Calculated properties

Formula; Space group; Case; Method; Remark; Surface energy γ [J m⁻²]
triclinic AgCo7Ge8Te8(001) slab; No. 1; -; r²SCAN; -; 0.49
monoclinic Al2Ge2O7(110) slab; No. 15; -; r2SCAN+rVV10; -; 1.42
cubic Y3GaC(221) slab; No. 221; -; r²SCAN; -; 1.46
MgHgSi2P4; I-4; (101) surface; r²SCAN; -; 0.85
α-scandium(10-12) slab; -; -; r²SCAN; -; 1.31
orthorhombic AgZnInSe3(021) slab; No. 20; -; r2SCAN+rVV10; perhaps lowered by a distortion; 0.52
rhombohedral Y3MoO6(21-34) slab; No. 148; -; r²SCAN; -; 1.38
monoclinic Pb15FeS48(10-1) slab; No. 8; -; r2SCAN+rVV10; -; 0.24
rhombohedral KY18Cu5Si6S42(10-11) slab; No. 146; -; r²SCAN; -; 0.57
monoclinic lanthanum pentaphosphide (LaP5); No. 11; (10-2) surface; r²SCAN; -; 0.69
orthorhombic La3HgO(110) slab; No. 74; -; r2SCAN+rVV10; -; 1.09
defect chalcopyrite mercury thiogallate(102) slab; -; -; r2SCAN+rVV10; -; 0.66
hexagonal Th5NiBi3(21-30) slab; No. 193; spin polarization neglected; r²SCAN; -; 0.88
orthorhombic Ca2Ga3(013) slab; No. 71; -; r²SCAN; perhaps lowered by a distortion; 0.83
tetragonal ordered Ba0.5Sr0.5TiO3(101) slab; No. 123; -; r²SCAN; -; 1.22
rhombohedral YHf3N4(01-15) slab; No. 166; -; r²SCAN; -; 1.86
cubic Mg16S15Br(211) slab; No. 217; -; r²SCAN; -; 0.67
C40 TaSi2; P6222; (0001) surface; r²SCAN; -; 2.51
hexagonal Co3Pd(20-21) slab; No. 194; -; r²SCAN; -; 2.18
orthorhombic CsSbTeO6(101) slab; No. 74; -; r²SCAN; -; 0.99
cubic Ti4Hg2N(100) slab; No. 227; -; r2SCAN+rVV10; -; 1.66
HfSi2O6; C2/c; (010) surface; r²SCAN; perhaps lowered by a distortion; 1.55
tetragonal Zr2BN(100) slab; No. 141; -; r²SCAN; -; 1.61
monoclinic Ba2CaMgAl2F14(310) slab; No. 15; -; r²SCAN; -; 0.47
cubic V6CoSi(201) slab; No. 200; spin polarization neglected; r²SCAN; -; 2.93
orthorhombic Hg3TeS2(100) slab; No. 44; -; r2SCAN+rVV10; -; 0.29
Mg2MnGa3; Cmcm; (110) surface; r²SCAN; -; 0.83
trigonal Ir2Al3(02-21) slab; No. 164; -; r²SCAN; -; 1.74
NaAg3HfS4; P-43m; (100) surface; r²SCAN; -; 0.44
Mo3N2; R-3m; (10-11) surface; r2SCAN+rVV10; -; 3.03
L12 YPt3; Pm-3m; (221) surface; r²SCAN; -; 1.87
hcp hafnium(10-12) slab; -; -; r²SCAN; -; 2.13